According to DFT-r2SCAN, LaRu$_{2}$As$_{2}$ (space group P4/nmm) has an ε$_{2}$^inter(3 eV) of 11 and an ε$_{2}$^inter(5 eV) of 10.